First-principles data

According to HSE12s+SOC, the (010) surface of N₂TaY in #62 (8.0 Å thick film) (remark: doubtful: it includes the strain energy of another functional's geometry) has a surface energy of 2.11 J/m².

According to PET-OMAD-S (machine-learned potential), the (100) surface of Cu₂InSc₂ in #127 (10.7 Å thick film) has a surface energy of 1.49 J/m².